r2SCAN gives the (110) facet of cubic Sc2PtAl [Fm-3m, no. 225] a surface formation energy of 1.18 J/m^2.
r²SCAN+U predicts that the (100) surface of NaFe4In2SbO12 [P21/c] has a surface formation energy of 1.25 J/m^2.
r2SCAN predicts that the (21-30) facet of hexagonal Zr3TaOs3Si2 [P-62m, no. 189] has a surface formation energy of 2.62 J/m^2.
r2SCAN gives the (11-2) facet of monoclinic Al2Ge2O7 [C2/c, no. 15] a surface formation energy of 1.41 J/m^2.